First-principles data

Compound & Symmetry & System & measured & Method & Remark & E$_{surf}$ [J m⁻²] \\
\hline
MgPt$_3$ (111) surface & #221 & film thickness 9.0 Å & - & DFT-HSE06 & doubtful: it includes the strain energy of another functional's geometry & 1.62 \\
CsRbTlBi (010) surface & #44 & film thickness 12.5 Å & - & PET-OMat-S (machine-learned potential) & - & 0.11 \\
ScZr$_7$ (100) surface & #71 & film thickness 7.8 Å & - & r2SCAN+SOC & doubtful: it includes the strain energy of another functional's geometry & 1.85 \\
Sc$_3$HfCu$_2$ (110) surface & #123 & film thickness 6.8 Å & - & HSEsol+SOC & doubtful: it includes the strain energy of another functional's geometry & 1.55 \\
Ca$_4$Pd$_2$N (100) surface & #139 & film thickness 9.3 Å & - & PET-OMat-S (machine-learned potential) & - & 0.53 \\
bcc Fe & Im-3m & (110) surface, 5.9 Å film & Fe (bcc, Im-3m): mean surface energy = 2.1 J/m² & DFT-r2SCAN & - & 2.53 \\
Mg$_2$Co$_3$Ga (10$\bar{1}$0) surface & #194 & film thickness 8.4 Å & - & PET-OMat-S (machine-learned potential) & - & 1.50 \\
HfZr3N4 & P4/mmm & (110) surface, 9.1 Å film & - & DFT-r2SCAN & - & 1.62 \\
MgPtIn & I4mm & (110) surface, 14.7 Å film & - & DFT-PBEsol & - & 0.83 \\
HfTi$_2$Se (010) surface & #63 & film thickness 14.6 Å & - & DFT-HSE06 & doubtful: it includes the strain energy of another functional's geometry & 2.21 \\
Ba$_2$CuZn (110) surface & #38 & film thickness 9.8 Å & - & DFT-PBEsol & - & 0.50 \\
TaNbCrRu (110) surface & #99 & film thickness 8.7 Å & - & DFT-PBEsol & - & 2.97 \\
cadmium metastannate (11$\bar{2}$0) surface & #161 & film thickness 8.3 Å & - & PBEsol+D3 & doubtful: it includes the strain energy of another functional's geometry & 1.55 \\
K$_2$AgAuTe$_2$ (11$\bar{2}$0) surface & #187 & film thickness 4.7 Å & - & MACE-MPA-0 (machine-learned potential) & - & 0.26 \\
TaNb4 & I4/m & (001) surface, 8.2 Å film & - & PET-MAD-S 1.6 (machine-learned potential) & - & 2.55 \\
Au$_3$InGaSb (001) surface & #11 & film thickness 8.1 Å & - & DFT-PBEsol & - & 0.70 \\